Calculated properties

MnTa2V3 (space group P63/mmc) by r2SCAN → shortest V–Mn distance 2.45 Å, shortest Ta–V distance 2.83 Å
ScHf7 (space group Immm) by r2SCAN → dNN(Hf–Hf) 2.98 Å, dNN(Sc–Sc) 3.12 Å
olivine GeLiO4Sc by r2SCAN → density of states effective mass for electrons 0.64 m_0, conduction band effective density of states Nc at 300 K 1.3e+19 per cm³, energy offset of the second conduction band from the first 0.41 eV, hole effective mass 2.6 m_0, density of states effective mass of holes 5.1 m_0, effective density of states at the valence band edge at 300 K 2.9e+20 per cm³
CmPSe4 (space group P-1) by r²SCAN+rVV10 → hole effective mass at 7° from the a* axis 1.0 m_0, hole effective mass mh* at 21° from [001] 1.9 m_0, hole effective mass at 20° from the normal to the ac plane 7.9 m_0
AsC2Hf4S (space group P-6m2) by r2SCAN → theoretical Eg (with SOC) 0.00 eV
Ga2PoSe2 (space group I41md) by r²SCAN shifted to the HSE06 gap with spin–orbit coupling → no(589 nm) 3.33, refractive index for 589 nm light polarised parallel to the c-axis 3.17
Cu4Al3 (space group R-3) by r2SCAN → plasma frequency 6.01 eV, rms band velocity at the Fermi level 10.9 ×10⁵ m/s, product of resistivity and mean free path 15.9 ×10⁻¹⁶ Ω m², minimum plasma frequency 5.85 eV, ħω_p (max) 6.09 eV, product of bulk resistivity and mean free path (ρ0λ) along the optimal axis 15.7 ×10⁻¹⁶ Ω m²
Li2AgNbS4 (space group Pmn21) by r2SCAN → EFG tensor eigenvalue Vzz for Li 0.023 ×10²¹ V/m², asymmetry parameter η of the Li EFG tensor 0.44, magnitude of CQ(Li) 0.022 MHz, frequency of the uppermost Li NQR line 0.011 MHz, EFG tensor eigenvalue Vzz for Ag 2.83 ×10²¹ V/m², asymmetry parameter η of the Ag EFG tensor 0.28
Cu2GeSTe2 (space group Imm2) by r2SCAN → worst-axis ρ0λ 93.5 ×10⁻¹⁶ Ω m²
MgSeO3·6H2O (space group R3) by r²SCAN+rVV10 → theoretical hydrostatic deformation potential of the lowest direct gap (dE/d ln V) -0.63 eV, modulus of hydrostatic compression 29.7 GPa
gasparite-(La) (AsLaO4) by r²SCAN shifted to the HSE06 gap → refractive index nb at 589 nm 1.85, index of refraction at 589 nm almost perpendicular to the ab-plane 1.86, real part of the refractive index at 589 nm with the electric field 5° off the a axis 1.90
MgO2Rb2 (space group Ibam) by r²SCAN shifted to the HSE06 gap → threshold energy for direct absorption of 1 per micrometer 4.49 eV, theoretical absorption onset energy minus bandgap 0.51 eV, threshold energy for direct absorption of 10 per micrometer 5.37 eV, α_dir(589 nm) 0.00 per μm, η_max of an ideal 0.5 μm thick solar cell (direct transitions only) 0.0 %
AgCu3 (space group Imma) by r2SCAN → real part ε1 of the complex permittivity for 633 nm light -10, ε″(633 nm) 6.4
Bi2CuO6Ta (space group P21/c) by r2SCAN → shortest Cu–O distance 1.91 Å, shortest Ta–O distance 1.96 Å, shortest Bi–O distance 2.11 Å
Cl2F2NaTi (space group C2/c) by r²SCAN+U → magnetic moment per atom 0.00 μ_B/atom
PbS3 (space group P21/m) by r²SCAN+rVV10 → C11 58.6 GPa, C12 14.4 GPa, C13 -0.4 GPa, C22 50.1 GPa, C23 22.6 GPa, C33 26.1 GPa
Na2O4Rb2Si (space group Pbca) by r²SCAN with spin–orbit coupling → Eg (r2SCAN+SOC) 3.80 eV
BiInTe (space group Pnma) by r²SCAN+rVV10 → bulk modulus 25 GPa
Ni2Sn2Zr (space group P4/nmm) by r2SCAN → volume-normalized absorption cross section of a small nanosphere in water (400–700 nm) 14 μm²/μm³, volume-normalized absorption cross section of a small nanosphere in water (700–1350 nm) 5.7 μm²/μm³
V2NiPd (space group P4/mmm) by r2SCAN (remark: metallic, and in good metals electrons carry most of the heat) → K/G 2.16, longitudinal speed of sound 5.90 km/s, transverse elastic wave velocity vt 3.15 km/s, Debye velocity 3.52 km/s, characteristic Debye temperature Θ 447 K, minimum phonon thermal conductivity 1.2 W/(m K)
Mg2Sc2Zr (space group I4/mmm) by r2SCAN → V/N 23.5 A^3/atom
Ca12N2P5 (space group C2/m) by r²SCAN+rVV10 → plasma frequency 1.03 eV, rms band velocity at the Fermi level 1.95 ×10⁵ m/s, product of resistivity and mean free path 101 ×10⁻¹⁶ Ω m², minimum plasma frequency 0.79 eV, ħω_p (max) 1.23 eV, product of bulk resistivity and mean free path (ρ0λ) along the optimal axis 70.7 ×10⁻¹⁶ Ω m²
Ti2Ni3Al (space group Cmmm) by r2SCAN → shortest Ti–Ni distance 2.51 Å, shortest Ni–Al distance 2.56 Å
Ba3Cu2Sn7 (space group Cmmm) by r2SCAN → volume-normalized absorption cross section of a small nanosphere in water (400–700 nm) 20 μm²/μm³, volume-normalized absorption cross section of a small nanosphere in water (700–1350 nm) 4.9 μm²/μm³